Formula & Symmetry & Case & Theory & Result \\
\hline
Rh$_4$CdLa$_3$O$_{14}$ & C2 & (010) surface & r2SCAN & specific surface energy 1.21 J/m² \\
PdO$_2$ & P$\bar{3}$m1 & - & HSE06 & computed electronic band gap 2.58 eV \\
Sc$_2$NaSe$_3$ & P$\bar{3}$m1 & - & r2SCAN & B$_0$ 56 GPa \\
CrBe$_3$N$_4$ & P$\bar{4}$3m & - & HSE06 & computed smallest valence-to-conduction band separation at the same k-point 3.06 eV \\